First-principles data

When an O atom (in a molecule with no bond to the surface; bonded to H and O; accepting an H bond from O) of intact adsorbed H2O2 on α-cristobalite SiO2(101) with 4.9 single silanols per nm² (coverage 0.61 per nm²) is calculated with HSE06 ΔSCF on r2SCAN+rVV10 geometries (remark: its lab check passed, but had no case like this; less sure, as electrons probably drifted into a level that the hole pulls down), the O 1s BE (vs. E_vac of the adsorbate-free surface, one-point calibration to experiment) is 540.99 eV and the ΔBE(O 1s) vs. the substrate peak is 3.04 eV.